Simulation summary

| crystal | space group | case | functional | remark | distance between the film's outermost nuclei [Å] | shortest distance between two atoms [Å] |
|---|---|---|---|---|---|---|
| monoclinic AgH3NBr(010) surface | #11 | film 14.8 angstroms in thickness | HSE06 hybrid DFT | - | 14.13 | 1.012 |
| tetragonal Al4CuMo(101) surface | #123 | film 13.5 angstroms in thickness | r2SCAN meta-GGA | doubtful: the cells may differ in a second way, such as a distortion that only some of them made, so their differences needn't come from the stated change | 11.04 | 2.349 |
| orthorhombic La2LiO3H(010) surface | #71 | film 7.5 angstroms in thickness | HSE06 hybrid DFT | - | 6.321 | 1.780 |
| monoclinic SnKH(010) surface | #11 | film 11.4 angstroms in thickness | r2SCAN meta-GGA | - | 9.332 | 1.803 |